Calculations on the (110) face of CuCo2Nb (Fm-3m) (t_film = 6.1 Å) with PBEsol yield a calculated band gap of 0.00 eV.